DFT results

Compound; Method; Remark; ΔH(298 K) of reaction [kJ mol⁻¹]; Reaction Gibbs energy, ΔrG, at T = 298 K and p = 1 bar [kJ mol⁻¹]; Reaction Gibbs energy, ΔrG, at T = 500 K and p = 1 bar [kJ mol⁻¹]; Reaction Gibbs energy, ΔrG, at T = 700 K and p = 1 bar [kJ mol⁻¹]
gas-phase reaction IrCp(CO)2 + H2 → IrH(CO)2 + CpH; ωB97M-V//PBE0-D3(BJ); not checked against measurements; 210.3; 190; 176; 164